atomic hydrogen adsorbed as a layer on Ru(0001), slab area 1.02 × 10⁻¹⁴ cm² per cell by rev-vdW-DF2 => work function (1.0 per nm²) 5.30 eV, mean Bader charge per adsorbate (1.0 per nm²) -0.26 e, work function (3.9 per nm²) 5.30 eV, mean Bader charge per adsorbate (3.9 per nm²) -0.26 e, work function (7.9 per nm²) 5.29 eV, mean Bader charge per adsorbate (7.9 per nm²) -0.25 e
CH3O adlayer on the Mo/Si-terminated (110) surface of tetragonal MoSi2, slab area 1.25 × 10⁻¹⁴ cm² per cell by rev-vdW-DF2 => work function (0.8 per nm²) 4.14 eV, mean Bader charge per adsorbate (0.8 per nm²) -0.79 e, work function (2.4 per nm²) 3.70 eV, mean Bader charge per adsorbate (2.4 per nm²) -0.80 e, work function (4.0 per nm²) 3.61 eV, mean Bader charge per adsorbate (4.0 per nm²) -0.68 e
an adlayer of atomic Br on Mo(321), 1.11 nm² cell by rev-vdW-DF2 => work function (8.1 per nm²) 4.96 eV, mean Bader charge per adsorbate (8.1 per nm²) -0.47 e, work function (9.0 per nm²) 4.85 eV, mean Bader charge per adsorbate (9.0 per nm²) -0.45 e, work function (10.8 per nm²) 4.79 eV, mean Bader charge per adsorbate (10.8 per nm²) -0.43 e
bare Al(110) following nitrogen adsorption, 8.9 × 10¹⁴ cm⁻² N added, periodic surface cell, 0.90 nm² in area by r2SCAN+rVV10 (remark: a rebuilt layer, which a real surface needn't reach; this method missed its lab check on level shifts) => work function 3.40 eV, change in work function from the unmodified surface -0.78 eV
bare TiN(100), full inhibitor layer of CF3COOH (bound by CF3COOH → C2O2F3* + ½ H2), 1.78 nm² cell, 5.6 molecules per nm² by r2SCAN+rVV10 => work function 5.72 eV
Ir (space group Fm-3m), free-standing 1.09 nm thick (110) film, 8 atomic layers, with 9.5 H atoms/nm² adsorbed in an ordered layer on the top face by PBEsol on rescaled r2SCAN geometries (remark: this method missed its lab check on elements' work functions) => work function (mean of the top and bottom faces) 5.27 eV
bare Cu(111) following fluorine adsorption, 9.1 × 10¹⁴ cm⁻² F added, periodic surface cell, 0.66 nm² in area by RPBE//r2SCAN+rVV10 (remark: r2SCAN+rVV10 missed its lab check on level shifts) => work function 6.47 eV, change in work function from the unmodified surface 1.81 eV
OH overlayer on NiSi(111) with both Ni and Si exposed, slab area 1.16 × 10⁻¹⁴ cm² per cell by rev-vdW-DF2 => work function (0.9 per nm²) 4.82 eV, mean Bader charge per adsorbate (0.9 per nm²) -0.81 e, work function (3.5 per nm²) 4.62 eV, mean Bader charge per adsorbate (3.5 per nm²) -0.81 e, work function (5.2 per nm²) 4.61 eV, mean Bader charge per adsorbate (5.2 per nm²) -0.81 e